DFT results

Mo4S5Te3 (P3m1), P substituting for S (site 1 of 5), 1 in 20; r2SCAN+D3(BJ); unit cell dimension a: 3.302 Å; cell parameter along the c axis: 25.90 Å; average distance from the dopant site to its 3 nearest neighbors: 2.433 Å; ΔV/V (per-atom volumes): -0.345 %
Ga2Al2As3Sb (Pmm2), Se_Sb, substituted fraction x = 1/4; DFT-PBEsol; unit cell dimension a: 4.093 Å; unit-cell edge length b: 8.149 Å; cell parameter along the c axis: 5.792 Å; average distance from the dopant site to its 4 nearest neighbors: 2.569 Å; ΔV/V (per-atom volumes): -0.430 %
HfZrO4 (HZO) (Pc), F_O (site 4 of 4), 6.25% F doping; DFT-PBE; unit cell dimension a: 5.196 Å; unit-cell edge length b: 5.218 Å; cell parameter along the c axis: 5.362 Å; average distance from the dopant site to its 3 nearest neighbors: 2.214 Å; ΔV/V (per-atom volumes): 0.533 %
Be3CdO4 (Amm2); DFT-PBEsol; unit cell dimension a: 2.804 Å; unit-cell edge length b: 6.908 Å; cell parameter along the c axis: 7.746 Å; ρ: 4.503 g cm⁻³; nearest-neighbor distance averaged over all atoms: 1.672 Å; average distance from Cd to its 4 nearest neighbors: 2.107 Å